DFT results

We ran r2SCAN on BaCd$_2$F$_7$ (#139) and found that its total magnetic moment per atom is 0.10 μ_B/atom. When Sr$_2$AgBr$_5$ (#15) is calculated with r2SCAN+rVV10, the average net Bader charge per Ag atom is 0.50 e, the average net Bader charge per Sr atom is 1.61 e and the average net Bader charge per Br atom is -0.74 e.